Calculated properties

orthorhombic WCl3Br (Immm)
functional: PET-OMat-S (machine-learned potential)
remark: doubtful: it includes the strain energy of another functional's geometry
formation energy: -0.95 eV/atom